DFT results

1. BaScCuTe3 (barium scandium copper telluride) (space group P2_1/m, no. 11): DFT (PBEsol) G_Hill 22.05 GPa, VRH Young's modulus 55.85 GPa, ν_VRH 0.267, longitudinal sound speed in the polycrystalline material 3.416 km s⁻¹, transverse acoustic velocity vT in polycrystalline form 1.926 km s⁻¹, elastic Debye temperature θD 207.0 K
2. Al3PAs2 (space group I4/mmm, no. 139): MACE-MPA-0 (machine-learned potential) G_Hill 42.49 GPa, VRH Young's modulus 109.7 GPa, C11 149.2 GPa, C12 76.40 GPa, C13 50.17 GPa, C33 139.6 GPa
3. ordered Cd0.8Hg0.2Se (space group I-4m2, no. 119): Stillinger-Weber (force field) G_Hill 28.41 GPa, VRH Young's modulus 72.34 GPa, C11 93.90 GPa, C12 27.62 GPa, C13 37.91 GPa, C33 83.59 GPa
4. InAs (indium arsenide) (space group P4_2/mnm, no. 136): DFT (PBEsol) G_Hill 18.53 GPa, VRH Young's modulus 49.57 GPa, C11 67.17 GPa, C12 41.68 GPa, C13 36.61 GPa, C33 96.60 GPa; vs measured: InAs (F-43m): shear modulus 28 GPa, Young's modulus 74 GPa
5. Ta-Ni-Ga compound TaNiGa (space group I4mm, no. 107): MACE-MPA-0 (machine-learned potential) G_Hill 79.07 GPa, VRH Young's modulus 208.0 GPa, C11 262.5 GPa, C12 147.8 GPa, C13 147.8 GPa, C33 276.9 GPa
6. Cs2AuCuSe2 (cesium gold copper selenide) (space group C2/m, no. 12): DFT (PBEsol) G_Hill 6.02 GPa, VRH Young's modulus 16.01 GPa, ν_VRH 0.329, longitudinal sound speed in the polycrystalline material 2.146 km s⁻¹, transverse acoustic velocity vT in polycrystalline form 1.082 km s⁻¹
7. Cs3Br2Cl (space group Cmcm, no. 63): PET-OMAD-S (machine-learned potential) G_Hill 4.88 GPa, VRH Young's modulus 12.95 GPa, maximum zone-centre vibrational frequency of the computational cell 108.6 1/cm, energy relative to the composition-weighted average of CsCl and CsBr in their P63/mmc forms 2.767 meV/atom, ν_VRH 0.328, longitudinal sound speed in the polycrystalline material 2.265 km s⁻¹
8. BaCaAuP (space group F-43m): PET-OMAD-S (machine-learned potential) G_Hill 17.85 GPa, VRH Young's modulus 47.73 GPa, C11 98.77 GPa, C12 23.62 GPa, C44 10.29 GPa, ν_VRH 0.337